Computed values

Calculations on MgZn3Se4 in Pmm2 with HSE06 yield a conduction-band effective mass of 0.15 mₑ. With GW (G0W0 from r2SCAN), we obtain for NaIn2GaBr4 in P2/m (with the lattice vectors of NaIn2GaI4) a calculated direct band gap of 3.529 eV.